First-principles data

When a neutral native thallium interstitial in SnTlAgF6 (space group P312) (27-atom supercell) is calculated with HSE06 hybrid DFT (remark: doubtful: a hybrid seldom loses a moment, so this one has probably kept a false state from its start), the theoretical largest energy gap near the Fermi level is 3.678 eV, the theoretical E_gap (HOMO-LUMO) is 0.000 eV, the total spin moment per cell is 0.000 μB and the maximum spin magnetic moment on a single atom is 0.000 μB.
We ran r2SCAN meta-GGA on a two-dimensional crystal of Mo3Ta2S10 and found that its work function φ is 6.03 eV.
When tantalum incorporated on the vanadium sublattice in V2ZrB2 (space group I4/mmm) (1-in-10 replacement) is calculated with HSE06 hybrid DFT, the substitution energy is 0.79 eV.
When oxygen incorporated on the fluorine sublattice (2-fold site) in CoYF5 (space group C2/c) (1-in-20 replacement) is calculated with DFT (PBEsol), the total spin moment per cell is 13 μB and the maximum spin magnetic moment on a single atom is 2.696 μB.